monoclinic HfO₂ (P2₁/c), S substitutional on O adjacent to a H interstitial, charge 0, spin 1/2, on the O site with 3 Hf at a mean 2.08 Å, about C1 symmetry, nucleus: Hf with 1 H at 1.98 Å, 6 O at 2.05 to 2.39 Å and 1 S at 2.39 Å, 1.98 Å from the atom with the most spin by HSE06 (remark: this charge is never the stable one; the isotropic part lacks core polarization) → isotropic hyperfine coupling constant of ¹⁷⁷Hf -18.0 MHz, ¹⁷⁷Hf anisotropic hyperfine parameter b (A∥ = a + 2b) 7.97 MHz
rocksalt MgO, Hf substitutional on Mg, charge 0, spin 1, about C2h symmetry, nucleus: Hf with 6 O at 2.19 to 2.22 Å, part of the defect and with the most spin by HSE06 (remark: hardly checked against measurements for such a metal; the orbital term is left out, and may be large; the isotropic part lacks core polarization) → isotropic hyperfine coupling constant of ¹⁷⁷Hf -14.4 MHz, ¹⁷⁷Hf anisotropic hyperfine parameter b (A∥ = a + 2b) 4.51 MHz
HfSiO4 (I41/amd), P on Si's site next to Ti on Hf's site, charge -1, spin 1, about Cs symmetry, nucleus: Hf with 8 O at 2.12 to 2.31 Å, 3.6 Å from the atom with the most spin by HSE06 (remark: hardly checked against measurements for such a metal; the isotropic part lacks core polarization) → isotropic hyperfine coupling constant of ¹⁷⁷Hf 2.16 MHz, ¹⁷⁷Hf anisotropic hyperfine parameter b (A∥ = a + 2b) 0.12 MHz
ordered Hf₀.₅Zr₀.₅O₂ (Pc), Pt substitutional on Hf, polar orthorhombic phase, Hf and Zr in alternate (001) planes, charge -3, spin 1/2, about C1 symmetry, nucleus: Hf with 7 O at 1.99 to 2.29 Å, 3.21 Å from the atom with the most spin by HSE06 (remark: hardly checked against measurements for such a metal; this charge is never the stable one; the isotropic part lacks core polarization) → isotropic hyperfine coupling constant of ¹⁷⁷Hf -4.05 MHz, ¹⁷⁷Hf anisotropic hyperfine parameter b (A∥ = a + 2b) -0.27 MHz
α-quartz SiO2 (P3221), Ge on Si's site next to Hf on Si's site, charge -1, spin 1/2, about C1 symmetry, nucleus: Hf with 5 O at 1.92 to 2.55 Å, part of the defect, 3.14 Å from the atom with the most spin by DD-PBE0 on HSE06 geometries (remark: a lower, rearranged state exists; the isotropic part lacks core polarization) → isotropic hyperfine coupling constant of ¹⁷⁷Hf 2.37 MHz, ¹⁷⁷Hf anisotropic hyperfine parameter b (A∥ = a + 2b) 0.22 MHz
monoclinic ZrO₂, Hf substitutional on Zr adjacent to a Mg substitutional on Zr, charge -1, spin 1/2, about C1 symmetry, nucleus: Hf with 7 O at 2.05 to 2.23 Å, part of the defect, 2.23 Å from the atom with the most spin by PBEsol on HSE06 geometries (remark: this charge is never the stable one; the isotropic part lacks core polarization) → isotropic hyperfine coupling constant of ¹⁷⁷Hf -14.2 MHz, ¹⁷⁷Hf anisotropic hyperfine parameter b (A∥ = a + 2b) -0.47 MHz
beta-Si₃N₄, C substitutional on Si adjacent to a Hf substitutional on Si, charge -3, spin 1/2, about C1 symmetry, nucleus: Hf with 5 N at 2.03 to 2.32 Å, part of the defect, 3.17 Å from the atom with the most spin by HSE06 (remark: the isotropic part lacks core polarization) → isotropic hyperfine coupling constant of ¹⁷⁷Hf -2.52 MHz, ¹⁷⁷Hf anisotropic hyperfine parameter b (A∥ = a + 2b) 6.14 MHz